First-principles data

When a silicon interstitial defect (Si_i) in ferroelectric orthorhombic HfO2 (in the growth that favours it most, with chemical potentials relative to the elements of 0 eV for Si) is calculated with r2SCAN with HSE06 band edges (remark: a lower state may be missing; not checked against measurements), the defect formation energy at the valence band maximum (q = -3) is 21.89 eV and the defect formation energy at the valence band maximum (q = -4) is 26.59 eV.